Calculated properties

We ran BEEF-vdW on rescaled rev-vdW-DF2 geometries on N out-diffusion at the Mo(110) surface (θ_N = 5.3 nm⁻² (3 atoms/cell), least-bound atom, IS: lowest minimum at depth 2.15–4.3 Å, FS: lowest subsurface minimum at depth ≤ 2.15 Å, rest of the adlayer still adsorbed) (remark: not checked against measurements) and found that its overall classical barrier height (ZPE excluded) is 1.23 eV.
When the gas-phase ion-pair formation e⁻ + MoCp2H2 → MoCp2H⁺ + H⁻ + e⁻ is calculated with B2GP-PLYP-D3(BJ)//ωB97X-D3(BJ) (remark: not checked against measurements), the thermochemical threshold at 0 K is 8.46 eV.
When a regular In-O bond near the interface of amorphous Al2O3 on amorphous InGaZnO4 (3.3 Å into the amorphous InGaZnO4 from interface 2, total charge 0, reaction: In-O + H2 → In-H + H-O) is calculated with HSE06 + transition-state theory with a kT/h prefactor (remark: one path at one site in one model; may include a change elsewhere in the stack; the products have a lower arrangement; not checked against measurements), the common logarithm of the zero-point-corrected back-reaction rate in s⁻¹ at 125 °C is 9.6 and the common logarithm of the zero-point-corrected back-reaction rate in s⁻¹ at 400 °C is 11.2.
We ran DFT (r2SCAN) on an O atom (bonded to 2 In and 2 Zn; 3.11 Å from the defect) at interstitial H (charge +1; as a hydroxyl; nearest metals In at 2.6 Å, Zn at 2.6 Å, Ga at 2.7 Å, In at 2.8 Å and Zn at 2.8 Å) in reduced-density amorphous InGaZnO4 (ρ = 5.24 g cm⁻³) (remark: not checked against measurements; a learned potential made the glass; without the cell's charged background, about 0.2 eV higher per unit of positive charge; with the core hole its sign may differ) and found that its O 1s BE shift (initial state only) vs. mean O BE of the defect-free film is -0.07 eV and its initial-state contribution to the O 1s binding energy shift, referenced to the same atom with no defect present is 0.03 eV.
When the aqueous cleavage of the Si-N bond of Si(NH2)3-NH2 (a cluster model of silicon nitride) by NH2OH (by its O) (1 M etchant, 3 more waters treated explicitly, associative channel) is calculated with ωB97M-V/SMD//B3LYP-D4 (remark: this method missed its lab check; the change with temperature is unreliable; ωB97M-V's Si-N barriers are far below those from measured etch rates), the Gibbs free energy barrier at 80 °C (largest rise from the reactants or any preceding minimum) is 73.2 kJ/mol and the log₁₀(k_TST/s⁻¹) per bond (80 °C, [etchant] = 1 M) is 2.0.
When an isolated He⁰–Re⁰ atom pair (for the lowest state found, signed by the polarity of the rhenium end) is calculated with scalar-relativistic r²SCAN, the μ at 2.4 Å separation is -1.04 D, the μ at 2.6 Å separation is -0.80 D, the μ at 2.8 Å separation is -0.60 D, the μ at 3 Å separation is -0.43 D and the μ at 3.25 Å separation is -0.28 D.
We ran DFT (r2SCAN) on an O atom (bonded to 3 Ga; 3.90 Å from the defect) at interstitial H (charge -1; as a hydroxyl; nearest metals Ga at 2.4 Å, Ga at 2.6 Å, Ga at 2.7 Å, Ga at 2.8 Å and Ga at 2.9 Å) in amorphous Ga2O3 (remark: not checked against measurements; a learned potential made the glass; metals trap two of the electrons, and in HSE06 such forms are almost never as stable as charge +1; includes a lasting rearrangement of the glass; without the cell's charged background, about 0.2 eV higher per unit of positive charge; with the core hole its sign may differ) and found that its O 1s BE shift (initial state only) vs. mean O BE of the defect-free film is 0.08 eV and its initial-state contribution to the O 1s binding energy shift, referenced to the same atom with no defect present is 0.04 eV.
When the gas-phase ion-pair formation e⁻ + SnClI2 → SnI2⁺ (rearranged) + Cl⁻ + e⁻ is calculated with r²SCAN-D4//ωB97X-D3(BJ) (remark: not checked against measurements), the thermochemical threshold at 0 K is 7.35 eV.
We ran LAK on r²SCAN geometries on an In atom (bonded to 6 O; 2.68 Å from the defect) at interstitial H (charge -1; as a hydroxyl; nearest metals Zn at 2.4 Å, Zn at 2.7 Å, In at 2.7 Å, In at 2.7 Å and In at 2.8 Å) in amorphous indium gallium zinc oxide with an atomic ratio of In:Ga:Zn = 1:3:6 (remark: such values missed their lab check, which had only other elements; a learned potential made the glass; metals trap two of the electrons, and in HSE06 such forms are almost never as stable as charge +1; includes a lasting rearrangement of the glass) and found that its ¹¹⁵In nuclear quadrupole coupling constant (C_Q) is -332 MHz.
We ran RPBE on r²SCAN geometries on As substituting for Ru at the I2 intrinsic stacking fault on (0001) in elemental ruthenium (Ru) (P63/mmc, No. 194) (remark: not checked against measurements) and found that its segregation energy at the site closest to the fault plane (negative = bound) is -0.555 eV.
We ran r²SCAN ΔSCF on r²SCAN+rVV10 geometries on a Cl atom (bonded to Si, and to Ti of the surface; Cl-Si 2.47 Å, Cl-surface Ti 2.43 Å; one of 3 alike) of intact adsorbed Si2Cl6 on pristine TiN (100) facet (coverage 0.86 × 10¹⁴ cm⁻²) (remark: not checked against measurements; partly dissociated, with a bond stretched by over 18%) and found that its BE(Cl 2p3/2) + Φ(adsorbate-free surface) − BE(Cl 2p3/2, Cl bonded to Si in Si2Cl6 gas) is -5.27 eV, its Cl 2p3/2 BE shift, initial-state part (adsorbate-free surface WF added, reference: Cl bonded to Si in gas-phase Si2Cl6) is -2.65 eV and its screening term in ΔE_B(Cl 2p3/2) relative to Si-bound Cl in Si2Cl6(g), with the adsorbate-free work function φ added to the Fermi-referenced E_B is -2.62 eV.
When an H atom (of a hydroxyl; nearest O at 0.977 and 1.90 Å; its O has Zn at 2.05 Å (which has 4 O), In at 2.39 Å (4 O), In at 2.64 Å (6 O)) at interstitial H (charge -1; as a hydroxyl; nearest metals Zn at 2.3 Å, Zn at 2.5 Å, In at 2.6 Å, In at 2.6 Å and In at 2.9 Å) in amorphous indium gallium zinc oxide with an atomic ratio of In:Ga:Zn = 3:1:2 is calculated with HSE06 on r²SCAN geometries (remark: such values missed their lab check, which had only other elements; a learned potential made the glass; it may ionize in a larger cell; metals trap two of the electrons, and in HSE06 such forms are almost never as stable as charge +1), the NQCC C_Q for ²H is 0.260 MHz and the quadrupolar asymmetry is 0.06.
When P on Si's site next to a vacancy of C in 4H-SiC (P63mc) (4H polytype, charge 0, spin 1/2, on the quasi-cubic site of C and the quasi-cubic site of Si, about Cs symmetry, nucleus: C with 4 Si at 1.87 to 1.89 Å, 1.89 Å from the atom with the most spin) is calculated with r²SCAN on HSE06 geometries, the spin-up minus spin-down electron count in the atom's Voronoi cell is 0.040 electrons.
When gaseous HfI2 (name: hafnium diiodide) is calculated with binary-encounter-Bethe (BEB) theory on Hartree-Fock orbitals with an ωB97M-V threshold (remark: not checked against measurements; Hartree-Fock's electronic state may differ from DFT's; spin-contaminated), the electron-impact TICS at 50 eV is 15.6 Å², the electron-impact TICS at 70 eV is 15.2 Å², the electron-impact TICS at 100 eV is 13.8 Å², the electron-impact TICS at 200 eV is 10.1 Å², the electron-impact TICS at 500 eV is 5.54 Å² and the electron-impact TICS at 1000 eV is 3.27 Å².
We ran ωB97X-D3(BJ) on the reactant complex of the gas-phase reaction MoOF4 + Si(OH)(CH3)(OSiH3)2 → MoO(OSi(CH3)(OSiH3)2)F3 + HF (singlet; second reactant: a molecular model of a silanol beside a methyl; surface modeled: a low-k organosilicate) and found that its H–F separation for the bond created by the reaction is 2.58 angstrom and its Mayer bond order of the new H–F bond made by the reaction is 0.00.
We ran r²SCAN+rVV10//rev-vdW-DF2 on the reaction Ti(N(CH3)2)4(g) + 13 AlH(CH3)2(g) → Al3Ti(s) + 4 Al(N(CH3)2)(CH3)2(g) + 6 Al(CH3)3(g) + 13/2 H2(g) (remark: this method missed its lab check, putting depositions too far uphill) and found that its ΔE_rxn (electronic) is -7.96 eV, its Δ_rG at 200 °C, p_i = 1 bar for every gas is -7.64 eV, its Δ_rG at 300 °C, p_i = 1 bar for every gas is -7.65 eV and its Δ_rG at 400 °C, p_i = 1 bar for every gas is -7.66 eV.
We ran PW6B95-D3(BJ)//ωB97X-D3(BJ) on the reactant complex of the gas-phase reaction HfCpCl3 + Si(OOH)(OSiH3)3 → Hf(OOSi(OSiH3)3)Cl3 + CpH (singlet; second reactant: a molecular model of a hydroperoxide; surface modeled: silica) (remark: not checked against measurements) and found that its H_rel (298 K, separated reactants as zero) is -67.9 kJ/mol.
We ran r²SCAN + Boltzmann transport with a constant mean free path on LaNi2B2C (I4/mmm) (r2SCAN structure) (remark: this method missed its lab check; a component's sign depends on the scattering that is assumed) and found that its initial slope dρ_H/dB of the ordinary Hall resistivity for B ∥ a at 295 K (negative if electron-like) is -1.15 ×10⁻¹⁰ m³/C, its normal Hall coefficient at 295 K in a weak magnetic field parallel to c (negative for n-type conduction) is 0.065 ×10⁻¹⁰ m³/C and its directional mean of the ordinary Hall coefficient for ω_cτ ≪ 1 at 295 K (R_H < 0 for electrons) is -0.745 ×10⁻¹⁰ m³/C.
We ran r²SCAN+rVV10 on the reaction O-H* + Hf(NMe2)4 → O-Hf(NMe2)3* + HNMe2 (Hf(NMe2)4 = tetrakis(dimethylamido)hafnium) at a full inhibitor layer of ethanol (bound by EtOH + OH* → C2H5O* + H2O; 5.9 per nm²) on amorphous HfO2 surface bearing 6.7 OH groups per nm² (simulation cell cross-section 1.19 nm²) (remark: not checked against measurements; a lower path may exist; from a constrained structure, not a true saddle; one patch of a glass that a learned potential made) and found that its E_TS − E(separated reactants) is 3.23 eV, its transition-state energy relative to the adsorbed state is 4.07 eV and its change in transition-state energy due to the inhibitor (inhibited − uninhibited, most favorable site on each) is 5.28 eV.
When V_O near the SiO2/4H-SiC(11-20) interface (2.2 Å into the amorphous SiO2 from interface 2, at a site bonded to 2 Si, Fermi level at the VBM of 4H-SiC, against O2 molecules) is calculated with hybrid DFT (HSE06) (remark: one site in one model; not checked against measurements), the defect formation energy E_f for q = +1 is 7.13 eV and the defect formation energy E_f for q = 0 is 5.72 eV.
When the gas-phase silylation Ir(acac)(CO)2 + SiH2Cl2 → Ir(SiHCl2)(CO)2 + Hacac (Hacac: acetylacetone (enol), acac: acetylacetonate) is calculated with PBE0-D3(BJ)//ωB97X-D3(BJ) (remark: not checked against measurements), the ΔH_rxn at 298 K is 97.0 kJ/mol.
When a supported Cu_3 cluster on bare TaC(100) (lowest in energy among the flat-lying isomers) is calculated with r²SCAN+rVV10, the shortest Cu-Cu bond length in the cluster is 2.36 angstrom, the shortest bond length to surface C is 1.91 angstrom, the Bader net charge on the supported cluster (positive = electron-deficient) is -0.12 e, the cluster net spin magnetic moment from Hirshfeld analysis is 0.0 μB and the cluster/support interaction energy with the isolated cluster kept at its adsorbed geometry (positive for attraction) is 6.16 eV.
We ran DD-r²SCAN on a missing aluminum atom in θ-aluminum(III) oxide (ground-state structure at each charge state q) (remark: a doubtful state; not checked against measurements) and found that its minimum eigenvalue of the elastic dipole tensor P(q = -3), electron chemical potential at the VBM (positive for a defect that expands the host) is -19.3 eV, its P_2 (principal elastic dipole components ordered P_1 ≤ P_2 ≤ P_3, positive = expansive), q = -3, E_F = E_VBM is 2.0 eV and its largest eigenvalue of the defect force-dipole tensor at charge -3, with the Fermi level at the valence band edge (positive when the defect expands the lattice) is 13.5 eV.
We ran rev-vdW-DF2 on an adlayer of NH2 on the Si-terminated (011) surface of MnP-type RhSi (lattice parameters b < a < c) (cell cross-section 1.58 nm^2) (remark: not checked against measurements; lies above a mixture of thinner and denser layers in rev-vdW-DF2) and found that its mean formation energy per adsorbate at 6.3 per nm², against NH3(g) and H2(g) is -0.63 eV.